Simulation summary

1. LaFe3Al9 (space group C2/m, #12): r2SCAN elastic tensor component C44 96.6 GPa, elastic tensor component C55 68.8 GPa, elastic tensor component C66 73.4 GPa, elastic tensor component C15 2.1 GPa, elastic tensor component C25 -10.8 GPa, elastic tensor component C35 1.8 GPa